Computed values

hydroxylated monoclinic HfO₂(1̄11) surface with 2.3 terminal and 2.3 bridging OH groups per nm², reaction Ru(dmbd)(CO)3 → RuC9H10O3* (in which the surface's O-H bond parts; Ru(dmbd)(CO)3 = tricarbonyl(2,3-dimethylbutadiene)ruthenium), 1.31 nm² of surface per supercell
functional: r2SCAN+rVV10
q_Bader of the reacting O atom at the transition state: -1.23 e
q_Bader of the reacting H atom at the transition state: 0.65 e
q_Bader of the reacting C atom at the transition state: 1.03 e